bare Mo(110) surface, bis(ethylcyclopentadienyl)ruthenium adsorbed on a full inhibitor layer of acetylacetone (enol) (bound by Hacac → C5H7O2* + ½ H2; 3.3 per nm²), A = 1.54 nm² per cell | transition-state theory on r2SCAN+rVV10 (remark: not checked against measurements; with estimated vibrations) | Arrhenius activation energy of molecular desorption (250 °C) 0.56 eV | log10 of the prefactor of molecular desorption in s⁻¹ (250 °C) 18.2 | log10 of the rate constant of molecular desorption in s⁻¹ (150 °C) 11.5 | log10 of the rate constant of molecular desorption in s⁻¹ (250 °C) 12.8
pristine Ru(0001), C atom (bonded to H, 2 C and Ru, and to Ru of the surface; one of 2 alike) of intact adsorbed (benzene)(1,3-cyclohexadiene)ruthenium, surface concentration Γ = 0.99 nm⁻² | r2SCAN on r2SCAN+rVV10 geometries (remark: partly dissociated, with a bond stretched by over 18%; at best metastable, as a reacted form is lower) | Bader charge of C (ground state) -0.14 e | Bader charge of C (with the core hole, counting its charge) -1.21 e | adsorbate's gain of Bader electrons with the core hole (which overstates the charge transfer) 0.86 | range of the initial-state C 1s shifts over the like atoms (highest less lowest) 0.31 eV
interstitial H near the interface of SiO2 on Si(001) under 1.5% biaxial compression, 5.7 Å deep in the amorphous SiO2 measured from interface #1, number of bonds: 1 to O for charge +1 e, 1 to Si for charge -1 e | HISS (remark: one site in one model; the same calculation in HSE06 missed its lab check) | transition level above valence band of Si (+1/-1) 1.11 eV
reaction CrO2Cl(NH2)⁺(g) → CrOCl(NH2)(g) + O⁺(g) | ωB97M-V//ωB97X-D3(BJ) (remark: not checked against measurements; unsure, as CCSD(T) disagrees; the double hybrid and the other functionals disagree) | dissociation energy at 0 K 7.36 eV
gaseous Co(CO)2, name: dicarbonylcobalt | binary-encounter-Bethe (BEB) theory on Hartree-Fock orbitals with an ωB97M-V threshold (remark: not checked against measurements; Hartree-Fock's electronic state may differ from DFT's) | total electron-impact ionization cross section at 50 eV 7.26 Å² | total electron-impact ionization cross section at 70 eV 8.09 Å² | total electron-impact ionization cross section at 100 eV 8.31 Å² | total electron-impact ionization cross section at 200 eV 7.31 Å² | total electron-impact ionization cross section at 500 eV 4.76 Å² | total electron-impact ionization cross section at 1000 eV 3.03 Å²
amorphous In-Ga-Zn oxide (In:Ga:Zn = 2:2:1), In atom (bonded to 6 O; to 5 O without the defect; 3.30 Å from the defect) at interstitial H (charge -1; as H on metal; nearest metals Zn at 1.9 Å, In at 1.9 Å, In at 2.1 Å, In at 3.2 Å and In at 3.3 Å) | LAK on r2SCAN geometries (remark: such values missed their lab check, which had only other elements; a learned potential made the glass; usually not the lowest form at this charge) | quadrupole coupling C_Q of ¹¹⁵In -159 MHz
unsupported (100) nanosheet comprising 2 cationic layers of orthorhombic Pca21-ZrO2, polar axis [001], F-substituted surfaces, 2 O per 26 Å² on each face exchanged for 2 F apiece | PBEsol on r2SCAN+rVV10 geometries (remark: not checked against measurements; rough, as the bare film leaves this phase) | energy change from the bare film (per O replaced by 2 F, taking up HF and giving off H2O, negative if favorable) -1.859 eV
gas-phase dissociative ionization e⁻ + MoO(acac) → MoO⁺ + acac + 2 e⁻, acac: acetylacetonato | B2GP-PLYP-D3(BJ)//ωB97X-D3(BJ) (remark: not checked against measurements; a ground state's spin is unsure) | thermochemical threshold energy at 0 K 12.73 eV